First-principles data

* NTi2 [P42/mnm, tetragonal], Br_i migration, along the slowest direction, in the (001) plane: PBEsol + harmonic transition-state theory on rescaled r2SCAN geometries and vibrations (remark: not checked against measurements; the small cell strains the saddle, raising its energy; one saddle of the network is mostly a move of host atoms, with an assumed prefactor; rough, as the barrier is comparable to kT) base-10 logarithm of the diffusivity D (m²/s) at 100 °C -40.1, base-10 logarithm of the diffusivity D (m²/s) at 400 °C -25.1, base-10 logarithm of the diffusivity D (m²/s) at 800 °C -18.2, diffusion activation energy Q (from the slope of the Arrhenius plot at 400 °C) 2.48 eV, log₁₀[D₀/(m² s⁻¹)] at 400 °C -6.5
* TiSi2 [Cmcm], S migration by the interstitial mechanism, on the way S takes a site of Si and pushes that atom out, in the slowest direction, along [010]: r2SCAN + harmonic transition-state theory (remark: not checked against measurements; an unconverged hop may be higher; most of the impurity would be trapped at vacancies, so a measured diffusivity would be lower) base-10 logarithm of the diffusivity D (m²/s) at 100 °C -23.8, base-10 logarithm of the diffusivity D (m²/s) at 400 °C -16.1, base-10 logarithm of the diffusivity D (m²/s) at 800 °C -12.5, diffusion activation energy Q (from the slope of the Arrhenius plot at 400 °C) 1.27 eV, log₁₀[D₀/(m² s⁻¹)] at 400 °C -6.6